DFT results

Formula & Symmetry & System & Theory & Result \\
\hline
GeVO4 & I41md & - & r2SCAN+U & rms displacement of Ge along c at 298 K 0.049 angstrom; rms vibrational amplitude of germanium in a direction perpendicular to c at 298 K 0.054 angstrom; rms displacement of V along c at 298 K 0.054 angstrom; rms vibrational amplitude of vanadium in a direction perpendicular to c at 298 K 0.058 angstrom; rms displacement of O along c at 298 K 0.059 angstrom; rms vibrational amplitude of oxygen in a direction perpendicular to c at 298 K 0.066 angstrom \\
La$_{2}$IrPt$_{3}$Al$_{4}$ & No. 115 & - & PBEsol + spin-orbit coupling & plasma energy ħω_p along a 3.9 eV; c-axis plasma frequency 2.4 eV \\
chalcopyrite CuAlSe$_{2}$ & - & - & r2SCAN + spin-orbit coupling & thermopower of the undoped material at 900 K assuming DOS-proportional scattering -812 μV/K \\
SrNiC$_{2}$ & No. 38 & at a temperature of 600 K & DFT (r2SCAN) & phonon frequency below which 50% of the heat is carried for a grain size of 100 nm 106 1/cm; phonon frequency below which 90% of the heat is carried for a grain size of 100 nm 239 1/cm \\